tin zirconium germanide SnZr3Ge4 in P3m1, trigonal
functional: DFT-PBE
calculated band gap: 0.00 eV

zinc-blende CdSe in F-43m, cubic, +3% axial strain in the [001] direction
functional: DFT-PBE
calculated smallest direct gap: 0.427 eV
experimental value: unstrained CdSe (sphalerite, F-43m): band gap 1.7 eV (300 K, direct)

strontium palladium zinc oxide Sr2PdZnO4 in P4/mmm, tetragonal
functional: SevenNet-0 (machine-learned potential)
remark: without LO-TO splitting
ω_max(Γ): 655 cm⁻¹

InTe-II, (001) plane strained biaxially by -3.6%
functional: PET-OMat-S (machine-learned potential)
lowest optical-branch frequency at the BZ center (negative for an imaginary mode): -29.70 cm⁻¹

lithium cadmium zinc fluoride Li2CdZnF6 in R3, rhombohedral
functional: DFT-PBEsol
remark: without LO-TO splitting
ω_max(Γ): 453 cm⁻¹

barium calcium titanium oxide BaCaTi2O6 in Imm2, orthorhombic, -1% axial strain in the [100] direction
functional: DFT-PBE
atomic volume: 12.6 A^3/atom

rhodium oxide RhO2, free-standing 2D crystal, strained -1% along both in-plane axes
functional: DFT-PBEsol
E_vac − E_F: 6.88 eV

Cd4S2TeSe in Amm2, orthorhombic
functional: PBE0@PBE
calculated band gap: 1.68 eV